LDA run on trigonal NbWS2Se2 in P3m1 finished: atomic volume = 18.9 Å³/atom
r²SCAN run on beta-MoB finished: density of states within about 0.2 eV of the Fermi energy = 0.423 states/eV per atom, mean carrier speed at the Fermi energy = 6.077 10⁵ m/s
r²SCAN run on NbMoSe4, two-dimensional (2D) nanosheet finished: density of states within about 0.2 eV of the Fermi energy = 0.515 states/eV per atom
LDA run on orthorhombic Au3In5Sn3Sb in Amm2 finished: atomic volume = 25.0 Å³/atom
PBEsol run on trigonal HfZrNbN3 in P-3m1, biaxial ε∥ = -1.5%, (0001) plane finished: density of states within about 0.4 eV of the Fermi energy = 0.330 states/eV per atom, ΔE vs. the undeformed cell = 7.686 meV/atom, avg. in-plane stress (+ = tension) = -7.032 GPa
PBE run on tetragonal KSrI3 in P4/mbm finished: atomic volume = 49.8 Å³/atom
PBEsol run on monoclinic Sb4PO4Cl in C2/m (remark: doubtful: it includes the strain energy of another functional's geometry) finished: formation energy from the elements = -0.92 eV atom⁻¹
PET-MAD-S 1.6+D3(BJ) (machine-learned potential) run on B1 SrTe finished: polycrystalline P-wave velocity = 3.718 km s⁻¹, isotropic aggregate VS = 2.176 km s⁻¹, θD from the mean sound velocity = 216.1 K